First-principles data

Task: estimate the HSE06 hybrid DFT result for the complex formed by a Cu interstitial defect and N replacing O (Cu<sub>i</sub>–N<sub>O</sub>) in quartz (silicon(IV) oxide) (P3<sub>2</sub>21) (charge +2, spin 1, about C1 symmetry, nucleus: O with 2 Si at 1.63 to 1.67 Å, 3.46 Å from the atom with the most spin) (remark: the sign means little, as η is near 1).
Answer: quadrupole coupling eQVzz/h of ¹⁷O -4.74 MHz and field-gradient asymmetry η 0.96